formula  system  theory  remark  relative energy with respect to the polar structure [meV per 10-atom cell]
1L CuScP<sub>2</sub>Se<sub>6</sub> (CuInP<sub>2</sub>S<sub>6</sub> prototype)  undistorted form, cell fixed to the polar phase  r2SCAN+rVV10  not checked against measurements  57.91